K5AlGe8 (R-3m, #166)
functional: r2SCAN
calculated E_gap: 1.43 eV

CeEuP2 (R-3m, #166)
functional: HSE06
calculated E_gap: 0.00 eV

MnRhO4 (I4_1md, #109)
functional: HSE06
calculated E_gap: 0.14 eV

BaAl4O7 (Pnma)
functional: HSE06
calculated E_gap: 6.03 eV

NaSbBr4 (C2, #5)
functional: r2SCAN+rVV10
calculated E_gap: 2.40 eV

Rb2Pu3TiO12 (R-3m, #166)
functional: HSE06
calculated E_gap: 2.25 eV

Ba2CuO2F2 (I4/mmm)
functional: HSE06
calculated E_gap: 2.65 eV

C3HClS3 (P21/c)
functional: HSE06
calculated E_gap: 3.02 eV

K2AgFeCl6 (P2_1/c, #14)
functional: r2SCAN+U+rVV10
calculated E_gap: 1.25 eV

SrRhCuSb2 (P4/nmm, #129)
functional: HSE06
calculated E_gap: 0.00 eV

TiCoIrGe (I-4m2, #119)
functional: r2SCAN
calculated E_gap: 0.00 eV

La6RuIr2Cl3 (C2/m, #12)
functional: r2SCAN+rVV10
calculated E_gap: 0.00 eV

Ca5Cu2N4 (P4/ncc, #130)
functional: HSE06
calculated E_gap: 1.21 eV

FrAgPaSe3 (Cmcm, #63)
functional: HSE06
calculated E_gap: 2.62 eV

PtS4F (P-1, #2)
functional: HSE06
calculated E_gap: 2.63 eV

ZrNiSiP (P4/nmm)
functional: r2SCAN
calculated E_gap: 0.00 eV

Ca6Br5Cl7 (Amm2, #38)
functional: HSE06
calculated E_gap: 6.24 eV

Ra(OH)2·H2O (P21/m)
functional: HSE06
calculated E_gap: 5.64 eV

CaPu2Br6 (C2/m)
functional: r2SCAN+rVV10
calculated E_gap: 0.16 eV

BH3Se (Pmc2_1, #26)
functional: HSE06
calculated E_gap: 5.45 eV

Rb2ScU2S6 (C2/m, #12)
functional: HSE06
calculated E_gap: 0.52 eV

TlBa2Cu2AmO7 (Pmm2, #25)
functional: HSE06
calculated E_gap: 1.55 eV

Tl2SrMgCl6 (R-3, #148)
functional: HSE06
calculated E_gap: 5.27 eV

CaC2S2O6F6 (R-3, #148)
functional: HSE06
calculated E_gap: 8.56 eV

Na2CaNpF8 (I-4m2, #119)
functional: HSE06
calculated E_gap: 4.12 eV

CaMo2O5(SeO3)2 (P-1, #2)
functional: HSE06
calculated E_gap: 3.69 eV

K2U2O7 (Imma, #74)
functional: r2SCAN
calculated E_gap: 2.13 eV

Na5EuNbP4 (Cc, #9)
functional: HSE06
calculated E_gap: 1.32 eV

Cd3TeSe2 (Fdd2, #43)
functional: HSE06
calculated E_gap: 1.44 eV

(H3O)UO2(HSeO3)(SeO4) (P2_1/c, #14)
functional: HSE06
calculated E_gap: 4.47 eV

Pu2PoO6 (P-3m1, #164)
functional: HSE06
calculated E_gap: 2.88 eV

LT-TiPtGe
functional: r2SCAN
calculated E_gap: 1.09 eV